compound; symmetry; theory; result
Na2Mg(SeO4)2·2H2O; P-1, No. 2; r²SCAN; "rms displacement u_rms of O along [100] at T = 298 K 0.116 Å; r.m.s. amplitude of vibration of oxygen parallel to the b axis at 298 K 0.118 Å; √⟨u_c²⟩ of O at 298 K 0.117 Å"
BaBi2F12; P-1, No. 2; r2SCAN+rVV10; "rms displacement u_rms of F along [100] at T = 298 K 0.143 Å; r.m.s. amplitude of vibration of fluorine parallel to the b axis at 298 K 0.138 Å; √⟨u_c²⟩ of F at 298 K 0.139 Å"
NiCoRhO4; P4122; r2SCAN+U; "√⟨u_c²⟩ of Ni at 298 K 0.066 Å; 298 K rms displacement ⟨u_⊥c²⟩^(1/2) of nickel atoms 0.065 Å; √⟨u_c²⟩ of Co at 298 K 0.070 Å; 298 K rms displacement ⟨u_⊥c²⟩^(1/2) of cobalt atoms 0.071 Å; √⟨u_c²⟩ of Rh at 298 K 0.055 Å; 298 K rms displacement ⟨u_⊥c²⟩^(1/2) of rhodium atoms 0.057 Å"
α-Hg2MoO4; -; r2SCAN+rVV10; "rms displacement u_rms of O along [100] at T = 298 K 0.125 Å; r.m.s. amplitude of vibration of oxygen parallel to the b axis at 298 K 0.116 Å; √⟨u_c²⟩ of O at 298 K 0.128 Å"
Y3ONTe2; Pnma; r²SCAN; "rms displacement u_rms of Y along [100] at T = 298 K 0.087 Å; r.m.s. amplitude of vibration of yttrium parallel to the b axis at 298 K 0.083 Å; √⟨u_c²⟩ of Y at 298 K 0.084 Å; rms displacement u_rms of O along [100] at T = 298 K 0.090 Å; r.m.s. amplitude of vibration of oxygen parallel to the b axis at 298 K 0.078 Å; √⟨u_c²⟩ of O at 298 K 0.084 Å"
Ca2HoTaO6; P21/c; r²SCAN; "rms displacement u_rms of Ta along [100] at T = 298 K 0.057 Å; r.m.s. amplitude of vibration of tantalum parallel to the b axis at 298 K 0.055 Å; √⟨u_c²⟩ of Ta at 298 K 0.056 Å; rms displacement u_rms of O along [100] at T = 298 K 0.085 Å; r.m.s. amplitude of vibration of oxygen parallel to the b axis at 298 K 0.085 Å; √⟨u_c²⟩ of O at 298 K 0.088 Å"
SiB3; Imma; r²SCAN; "rms displacement u_rms of Si along [100] at T = 298 K 0.074 Å; r.m.s. amplitude of vibration of silicon parallel to the b axis at 298 K 0.057 Å; √⟨u_c²⟩ of Si at 298 K 0.061 Å; rms displacement u_rms of B along [100] at T = 298 K 0.061 Å; r.m.s. amplitude of vibration of boron parallel to the b axis at 298 K 0.061 Å; √⟨u_c²⟩ of B at 298 K 0.061 Å"
Sr2CuF6; Cmce; r²SCAN; "rms displacement u_rms of F along [100] at T = 298 K 0.137 Å; r.m.s. amplitude of vibration of fluorine parallel to the b axis at 298 K 0.128 Å; √⟨u_c²⟩ of F at 298 K 0.129 Å"
K2Mn(SO4)2·2H2O; P-1; r2SCAN+U; "rms displacement u_rms of H along [100] at T = 298 K 0.195 Å; r.m.s. amplitude of vibration of hydrogen parallel to the b axis at 298 K 0.174 Å; √⟨u_c²⟩ of H at 298 K 0.190 Å; rms displacement u_rms of S along [100] at T = 298 K 0.106 Å; r.m.s. amplitude of vibration of sulfur parallel to the b axis at 298 K 0.114 Å; √⟨u_c²⟩ of S at 298 K 0.098 Å"
BaGdCl5; C2/c; r2SCAN+rVV10; "rms displacement u_rms of Ba along [100] at T = 298 K 0.117 Å; r.m.s. amplitude of vibration of barium parallel to the b axis at 298 K 0.115 Å; √⟨u_c²⟩ of Ba at 298 K 0.139 Å; rms displacement u_rms of Gd along [100] at T = 298 K 0.105 Å; r.m.s. amplitude of vibration of gadolinium parallel to the b axis at 298 K 0.096 Å; √⟨u_c²⟩ of Gd at 298 K 0.096 Å"
BaSnSi3O9; P-6c2; r²SCAN; "√⟨u_c²⟩ of Ba at 298 K 0.131 Å; 298 K rms displacement ⟨u_⊥c²⟩^(1/2) of barium atoms 0.092 Å; √⟨u_c²⟩ of Sn at 298 K 0.060 Å; 298 K rms displacement ⟨u_⊥c²⟩^(1/2) of tin atoms 0.067 Å; √⟨u_c²⟩ of Si at 298 K 0.069 Å; 298 K rms displacement ⟨u_⊥c²⟩^(1/2) of silicon atoms 0.064 Å"
MgMnSnO4; Imma; r2SCAN+U; "rms displacement u_rms of Mg along [100] at T = 298 K 0.077 Å; r.m.s. amplitude of vibration of magnesium parallel to the b axis at 298 K 0.074 Å; √⟨u_c²⟩ of Mg at 298 K 0.073 Å; rms displacement u_rms of Mn along [100] at T = 298 K 0.082 Å; r.m.s. amplitude of vibration of manganese parallel to the b axis at 298 K 0.077 Å; √⟨u_c²⟩ of Mn at 298 K 0.081 Å"
Cr2VMoO6; R3, No. 146; r2SCAN+U; "√⟨u_c²⟩ of O at 298 K 0.070 Å; 298 K rms displacement ⟨u_⊥c²⟩^(1/2) of oxygen atoms 0.066 Å"
Ba2TiS4; Pnma, No. 62; r2SCAN+rVV10; "rms displacement u_rms of S along [100] at T = 298 K 0.121 Å; r.m.s. amplitude of vibration of sulfur parallel to the b axis at 298 K 0.146 Å; √⟨u_c²⟩ of S at 298 K 0.148 Å"
Bi2SnTe4; R-3m; r2SCAN+rVV10; "√⟨u_c²⟩ of Bi at 298 K 0.133 Å; 298 K rms displacement ⟨u_⊥c²⟩^(1/2) of bismuth atoms 0.114 Å; √⟨u_c²⟩ of Sn at 298 K 0.131 Å; 298 K rms displacement ⟨u_⊥c²⟩^(1/2) of tin atoms 0.116 Å; √⟨u_c²⟩ of Te at 298 K 0.114 Å; 298 K rms displacement ⟨u_⊥c²⟩^(1/2) of tellurium atoms 0.102 Å"
NiCoGaO4; P4_122, No. 91; r2SCAN+U; "√⟨u_c²⟩ of Ni at 298 K 0.061 Å; 298 K rms displacement ⟨u_⊥c²⟩^(1/2) of nickel atoms 0.060 Å; √⟨u_c²⟩ of Co at 298 K 0.050 Å; 298 K rms displacement ⟨u_⊥c²⟩^(1/2) of cobalt atoms 0.050 Å; √⟨u_c²⟩ of Ga at 298 K 0.059 Å; 298 K rms displacement ⟨u_⊥c²⟩^(1/2) of gallium atoms 0.058 Å"
Ag2GaAlO4; P-3m1, No. 164; r²SCAN; "√⟨u_c²⟩ of Ag at 298 K 0.064 Å; 298 K rms displacement ⟨u_⊥c²⟩^(1/2) of silver atoms 0.089 Å; √⟨u_c²⟩ of Ga at 298 K 0.072 Å; 298 K rms displacement ⟨u_⊥c²⟩^(1/2) of gallium atoms 0.060 Å; √⟨u_c²⟩ of Al at 298 K 0.068 Å; 298 K rms displacement ⟨u_⊥c²⟩^(1/2) of aluminum atoms 0.062 Å"
BaNd2ZnO5; I4/mcm, No. 140; r²SCAN; "√⟨u_c²⟩ of Ba at 298 K 0.083 Å; 298 K rms displacement ⟨u_⊥c²⟩^(1/2) of barium atoms 0.085 Å; √⟨u_c²⟩ of Nd at 298 K 0.070 Å; 298 K rms displacement ⟨u_⊥c²⟩^(1/2) of neodymium atoms 0.063 Å; √⟨u_c²⟩ of Zn at 298 K 0.058 Å; 298 K rms displacement ⟨u_⊥c²⟩^(1/2) of zinc atoms 0.078 Å"
PbBi2S4; Pnma, No. 62; r2SCAN+rVV10; "rms displacement u_rms of S along [100] at T = 298 K 0.119 Å; r.m.s. amplitude of vibration of sulfur parallel to the b axis at 298 K 0.099 Å; √⟨u_c²⟩ of S at 298 K 0.106 Å"
Y3In3ZrTe8; R-3m, No. 166; r2SCAN+rVV10; "√⟨u_c²⟩ of Y at 298 K 0.115 Å; 298 K rms displacement ⟨u_⊥c²⟩^(1/2) of yttrium atoms 0.099 Å; √⟨u_c²⟩ of In at 298 K 0.142 Å; 298 K rms displacement ⟨u_⊥c²⟩^(1/2) of indium atoms 0.151 Å; √⟨u_c²⟩ of Zr at 298 K 0.109 Å; 298 K rms displacement ⟨u_⊥c²⟩^(1/2) of zirconium atoms 0.106 Å"
VAu2; Immm, No. 71; r²SCAN; "rms displacement u_rms of V along [100] at T = 298 K 0.088 Å; r.m.s. amplitude of vibration of vanadium parallel to the b axis at 298 K 0.081 Å; √⟨u_c²⟩ of V at 298 K 0.070 Å; rms displacement u_rms of Au along [100] at T = 298 K 0.087 Å; r.m.s. amplitude of vibration of gold parallel to the b axis at 298 K 0.085 Å; √⟨u_c²⟩ of Au at 298 K 0.071 Å"
orthorhombic MnFeP; Pnma, No. 62; r²SCAN; "rms displacement u_rms of P along [100] at T = 298 K 0.062 Å; r.m.s. amplitude of vibration of phosphorus parallel to the b axis at 298 K 0.059 Å; √⟨u_c²⟩ of P at 298 K 0.062 Å"
NaNd(SO4)2; P-1; r²SCAN; "rms displacement u_rms of S along [100] at T = 298 K 0.079 Å; r.m.s. amplitude of vibration of sulfur parallel to the b axis at 298 K 0.082 Å; √⟨u_c²⟩ of S at 298 K 0.086 Å; rms displacement u_rms of O along [100] at T = 298 K 0.105 Å; r.m.s. amplitude of vibration of oxygen parallel to the b axis at 298 K 0.112 Å; √⟨u_c²⟩ of O at 298 K 0.116 Å"
Li5NbO5; C2/c, No. 15; r²SCAN; "rms displacement u_rms of O along [100] at T = 298 K 0.089 Å; r.m.s. amplitude of vibration of oxygen parallel to the b axis at 298 K 0.100 Å; √⟨u_c²⟩ of O at 298 K 0.088 Å"
K3NaW2O8; C2/c, No. 15; r²SCAN; "rms displacement u_rms of W along [100] at T = 298 K 0.121 Å; r.m.s. amplitude of vibration of tungsten parallel to the b axis at 298 K 0.114 Å; √⟨u_c²⟩ of W at 298 K 0.102 Å; rms displacement u_rms of O along [100] at T = 298 K 0.192 Å; r.m.s. amplitude of vibration of oxygen parallel to the b axis at 298 K 0.170 Å; √⟨u_c²⟩ of O at 298 K 0.158 Å"
Ag3BO3; R-3c, No. 167; r²SCAN; "√⟨u_c²⟩ of Ag at 298 K 0.167 Å; 298 K rms displacement ⟨u_⊥c²⟩^(1/2) of silver atoms 0.135 Å; √⟨u_c²⟩ of B at 298 K 0.136 Å; 298 K rms displacement ⟨u_⊥c²⟩^(1/2) of boron atoms 0.125 Å; √⟨u_c²⟩ of O at 298 K 0.190 Å; 298 K rms displacement ⟨u_⊥c²⟩^(1/2) of oxygen atoms 0.140 Å"
BaSrGa4O8; Imm2, No. 44; r²SCAN; "rms displacement u_rms of Ga along [100] at T = 298 K 0.081 Å; r.m.s. amplitude of vibration of gallium parallel to the b axis at 298 K 0.074 Å; √⟨u_c²⟩ of Ga at 298 K 0.079 Å; rms displacement u_rms of O along [100] at T = 298 K 0.110 Å; r.m.s. amplitude of vibration of oxygen parallel to the b axis at 298 K 0.102 Å; √⟨u_c²⟩ of O at 298 K 0.103 Å"
Ba2Y(BO3)2Cl; P21/m; r²SCAN; "rms displacement u_rms of B along [100] at T = 298 K 0.079 Å; r.m.s. amplitude of vibration of boron parallel to the b axis at 298 K 0.083 Å; √⟨u_c²⟩ of B at 298 K 0.088 Å; rms displacement u_rms of O along [100] at T = 298 K 0.096 Å; r.m.s. amplitude of vibration of oxygen parallel to the b axis at 298 K 0.097 Å; √⟨u_c²⟩ of O at 298 K 0.116 Å"
Fe3Co; P4/mmm, No. 123; r²SCAN; "√⟨u_c²⟩ of Fe at 298 K 0.060 Å; 298 K rms displacement ⟨u_⊥c²⟩^(1/2) of iron atoms 0.060 Å; √⟨u_c²⟩ of Co at 298 K 0.059 Å; 298 K rms displacement ⟨u_⊥c²⟩^(1/2) of cobalt atoms 0.059 Å"
Y2FeSbO7; Imma, No. 74; r2SCAN+U; "rms displacement u_rms of Sb along [100] at T = 298 K 0.049 Å; r.m.s. amplitude of vibration of antimony parallel to the b axis at 298 K 0.049 Å; √⟨u_c²⟩ of Sb at 298 K 0.050 Å; rms displacement u_rms of O along [100] at T = 298 K 0.074 Å; r.m.s. amplitude of vibration of oxygen parallel to the b axis at 298 K 0.075 Å; √⟨u_c²⟩ of O at 298 K 0.075 Å"
LiLaS2; P2_1/c, No. 14; r²SCAN; "rms displacement u_rms of Li along [100] at T = 298 K 0.125 Å; r.m.s. amplitude of vibration of lithium parallel to the b axis at 298 K 0.114 Å; √⟨u_c²⟩ of Li at 298 K 0.189 Å; rms displacement u_rms of La along [100] at T = 298 K 0.086 Å; r.m.s. amplitude of vibration of lanthanum parallel to the b axis at 298 K 0.082 Å; √⟨u_c²⟩ of La at 298 K 0.090 Å"
eldfellite-type NaV(SO4)2; -; r2SCAN+U; "rms displacement u_rms of S along [100] at T = 298 K 0.088 Å; r.m.s. amplitude of vibration of sulfur parallel to the b axis at 298 K 0.099 Å; √⟨u_c²⟩ of S at 298 K 0.097 Å; rms displacement u_rms of O along [100] at T = 298 K 0.118 Å; r.m.s. amplitude of vibration of oxygen parallel to the b axis at 298 K 0.130 Å; √⟨u_c²⟩ of O at 298 K 0.121 Å"